{"compound": "SrGa2Al", "space_group": "Pnma", "system": "substitutional Sn on the Al site (SnAl), substituted fraction x = 1/8", "method": "rev-vdW-DF2", "remark": "doubtful: it includes the strain energy of another functional's geometry", "substitution energy E_sub [eV]": 0.2}
{"compound": "YScO2", "space_group": "R-3m", "system": "neutral Y antisite on the Sc site (YSc), 28-atom simulation cell, with respect to the elemental phases", "method": "DFT (PBEsol)", "formation energy [eV]": 0.1}
{"compound": "ZrWCoSi2", "space_group": "I-4m2", "system": "substitutional Mo on the W site (MoW), substituted fraction x = 1/5", "method": "HSE06 hybrid DFT", "density of states N(E) averaged over approximately E_F ± 0.4 eV [states/eV per atom]": 0.379, "spin polarisation near the Fermi level [%]": 2.76, "net spin magnetic moment per cell [μB]": 11.84, "maximum local spin moment [μB]": 1.865}
{"compound": "(110) Ca2Ru3O8 surface", "space_group": "C2/m", "system": "t_film = 14.9 Å", "method": "HSE03", "magnetic moment per atom [μB per atom]": 0.3}
{"compound": "InAl4P5", "space_group": "Cm", "system": "Si substituting for In, 1 in 5", "method": "mBEEF", "remark": "doubtful: it includes the strain energy of another functional's geometry", "substitution energy E_sub [eV]": 1.4}
{"compound": "Mg8Pt2Bi3", "space_group": "Cmmm", "system": "neutral Bi-site vacancy (VBi) (11-fold site), 26-atom simulation cell, with respect to the elemental phases", "method": "DFT (PBEsol)", "formation energy [eV]": 1.2}
{"compound": "W3MoS4Se2Te2", "space_group": "P3m1", "system": "neutral Mo vacancy, 48-atom cell", "method": "r²SCAN+D3(BJ)", "remark": "doubtful: the moment doesn't fit the electron count, so bands are partly filled on this k-mesh", "calculated gap between the highest occupied and lowest unoccupied levels [eV]": 0.000}
{"compound": "cubic perovskite BaNbO3", "space_group": "Pm-3m", "system": "N substituting for O, 1 in 24", "method": "DFT-LDA", "density of states N(E) averaged over approximately E_F ± 0.4 eV [states/eV per atom]": 0.257}
{"compound": "barium disilicide", "space_group": "P4332", "experiment": "BaSi2 (Pnma): formation enthalpy = -36.6 kcal/mol (298 K)", "method": "HSE06 hybrid DFT", "remark": "doubtful: it includes the strain energy of another functional's geometry", "E_f [eV per atom]": -0.4}
{"compound": "CoPt2Rh12", "space_group": "I4/m", "method": "r2SCAN meta-GGA", "density of states N(E) averaged over approximately E_F ± 0.4 eV [states/eV per atom]": 1.305, "spin polarisation near the Fermi level [%]": 1.66, "maximum local spin moment [μB]": 2.244, "enthalpy of mixing ΔH_mix from the I4/m end members PtRh4 and CoRh4 [meV/atom]": -3.603}
{"compound": "(010) Na2TlAs surface", "space_group": "P21/m", "system": "t_film = 11.3 Å", "method": "HISS+SOC", "E_vac − E_CBM [eV]": 2.9}
{"compound": "NaLiMnBr2Cl2", "space_group": "Pm", "method": "r2SCAN meta-GGA", "Li–neighbour distance averaged over the 6 closest atoms [angstrom]": 2.669, "Na–neighbour distance averaged over the 6 closest atoms [angstrom]": 2.871}
{"compound": "AlCl3", "space_group": "R-3", "system": "sheet, 1 layer", "method": "r²SCAN+rVV10", "remark": "doubtful", "hole effective mass m_h* harmonically averaged over directions [m_0]": 1.907}
{"compound": "(100) ZrPd2Au surface", "space_group": "I4/mmm", "system": "t_film = 6.0 Å", "method": "r2SCAN meta-GGA", "E_vac − E_F [eV]": 4.3}
{"compound": "Cs3Rb2I5", "system": "(100) film, about 8 Å thick ({211} on the underlying cubic axes), with Na for the outermost Cs", "method": "sX-LDA", "calculated energy band gap [eV]": 4.2}
{"compound": "W3Pt", "space_group": "Pm-3n", "method": "DFT (PBEsol)", "E_f [eV per atom]": 0.0}